Calculated properties

(112̄3)-plane grain boundary in elemental Ru; LDA (CP2K, on a learned potential's structure); resistance-area product 0.6204 fΩ m²
Σ3 (110) twist grain boundary in Cu with a vacancy at the loose site; LDA (CP2K, unrelaxed, minimal basis); resistance-area product 0.2488 fΩ m²